Computed values

DFT-PBEsol predicts that PbGe2F6 (C2/m, no. 12) has an electron band mass of 0.75 m_0.

vdW-DF3-opt2 predicts that CaGeSe2 (Fd-3m, no. 227) has an enthalpy of formation of -1.13 eV atom⁻¹.

mBEEF gives Cu2Sr2O5 (Pbam, no. 55) (-2% uniaxial strain along [001]) a near-Fermi-level density of states (DOS, window half-width ≈ 0.4 eV) of 0.364 states/eV per atom.

PBEsol+SOC gives Ga2Cr (P6/mmm, no. 191) a net magnetic moment μ of 0.92 μB/atom.

MACE-MPA-0 (machine-learned potential) gives Co5Pt2Fe2Mn (P4/mmm, no. 123) a lowest zone-centre optic mode frequency (negative when imaginary) of 60.30 cm-1.

r2SCAN+rVV10 predicts that BiFeO3 (P4mm) (+3% uniaxial strain along [100]) has a maximum local spin moment of 3.940 μB, an E_strain of 5.306 meV/atom and a uniaxial stress (tension positive) of 4.507 GPa. When unstrained BiFeO3 (perovskite, R3c) is measured, the ordered moment is 3.7 μB (for Fe, neutron diffraction).

rVV10 predicts that C6Cl4S4 (P21/c) (+2.4% uniaxial strain along [001], other dimensions held) has an electron band mass of 1.47 m_0.

r2SCAN+rVV10 gives SnTiPt2Se8 (P2/m) a Voigt–Reuss–Hill shear modulus of 20.09 GPa, an E_Hill of 50.68 GPa and a ν_VRH of 0.261.